{"compound": "zincblende Si0.5Ge0.5(110)", "system": "H-passivated thin film, t = 9.8 Å", "method": "AM05", "remark": "doubtful: it includes the strain energy of another functional's geometry", "surface energy referenced to the bulk and molecular H2 [J/m^2]": 0.223}
{"compound": "R8 germanium(10-10)", "system": "H-passivated thin film, t = 3.6 Å", "method": "r2SCAN", "remark": "doubtful: it includes the strain energy of another functional's geometry", "surface energy referenced to the bulk and molecular H2 [J/m^2]": 0.189}